Computed values

Calculations on Sc4C3 (R-3m) with PET-MAD-S 1.6 (machine-learned potential) yield a lowest ω_opt(Γ) (< 0 if imaginary) of 136.4 cm-1. Calculations on ordered Sn0.25Ge0.75O2 (C2/m) with GGA-PBE yield a directionally averaged hole effective mass (harmonic mean) of 1.417 m_e. Calculations on Ga4SbAs2P (P-42m) with GGA-PBE yield a cell volume per atom of 24.5 Å³/atom. Calculations on ordered Si0.5Ge0.5 (Pmma) with r²SCAN yield a GH of 62.97 GPa, an E_VRH of 151.9 GPa, a Poisson's ratio (Voigt–Reuss–Hill average) of 0.206, a Vickers hardness (empirical model) of 9.508 GPa and a polycrystalline longitudinal elastic wave velocity vl of 6.599 km s⁻¹. Calculations on a sheet of HfZrS2Se2 (+0.75% biaxial strain in its plane) with GGA-PBE yield a mean nearest-neighbour (NN) spacing of 2.610 Å, a height difference Δz between the highest and lowest atoms of 3.216 Å, a shortest Zr–neighbor distance in the first coordination shell of 2.586 Å and a longest center-to-vertex distance in the Zr coordination polyhedron of 2.713 Å. With LDA+U, we obtain for BST50 (I4mm) (+4.5% uniaxial strain along [100]) a directionally averaged hole effective mass (harmonic mean) of 1.133 m_e. Calculations on NiFe (R-3m) (-1% uniaxial strain along [11-20]) with GGA-PBEsol yield a lattice parameter c of 12.22 Å, a mass per unit volume of 8.888 g/cc, a mean nearest-neighbour (NN) spacing of 2.444 Å, a shortest Fe–neighbor distance in the first coordination shell of 2.444 Å, a longest center-to-vertex distance in the Fe coordination polyhedron of 2.485 Å and an average lateral strain of 0.314 %. When unstrained NiFe (tetrataenite, P4/mmm) is measured, the density is 8.275 g/cm³ (calculated from cell). With GGA-PBE, we obtain for ordered Ga0.875Al0.125As (Cm) (+1% biaxial strain in the (100) plane) a cell volume per atom of 24.3 Å³/atom. With HSE06@PBE, we obtain for KInTe2 (I4/mcm) a computed bandgap energy of 1.72 eV. Calculations on FeC2N2Te2 (C2/m) with rev-vdW-DF2 yield a mass per unit volume of 4.708 g/cc, a mean nearest-neighbour (NN) spacing of 1.529 Å, a length of lattice vector a of 10.96 Å, a b-axis length of 3.833 Å, a lattice parameter c of 6.248 Å and a β (conventional cell) of 102.8 deg. Calculations on CuTe (F-43m) with SCAN yield a computed bandgap energy of 0.00 eV. With GGA-PBE, we obtain for ZnAl2P2I2 (C2) a cell volume per atom of 28.5 Å³/atom.